SrPd2P3 [P21/c] by r2SCAN → ΔE_f -0.80 eV atom⁻¹
ordered Hg0.5Cd0.5F [R-3m] by r2SCAN+rVV10 → ΔE_f -1.71 eV atom⁻¹